Simulation summary

[r²SCAN] trigonal Ni2Al3 (space group P-3m1, #164), B bound to the Ni vacancy, B next to 8 Al and 3 Ni: minimum B-Al distance = 2.37 angstrom, minimum B-Ni distance = 2.61 angstrom, distance from B to the nearest ideal Ni lattice site (vacant) = 0.07 angstrom
[r²SCAN] ScAl (space group Pm-3m), B migration by the interstitial mechanism, at the highest saddle for diffusion in three dimensions, B next to 3 Al and 2 Sc, host Al displaced off the lattice sites: minimum B-Al distance = 2.05 angstrom, minimum B-Sc distance = 2.36 angstrom, distance from B to the nearest ideal Al lattice site (vacant) = 1.26 angstrom, site-to-site distance d for the B jump = 1.19 angstrom